LAK on r²SCAN geometries predicts that an In atom (bonded to 6 O; 3.95 Å from the defect) at interstitial H (charge -1; as a hydroxyl; nearest metals Zn at 2.4 Å, Zn at 2.6 Å, In at 2.8 Å, In at 2.8 Å and In at 2.9 Å) in InGaZnO4 in the amorphous phase (remark: such values missed their lab check, which had only other elements; a learned potential made the glass; it may ionize in a larger cell; metals trap two of the electrons, and in HSE06 such forms are almost never as stable as charge +1) has a QCC C_Q for In-115 of 238 MHz.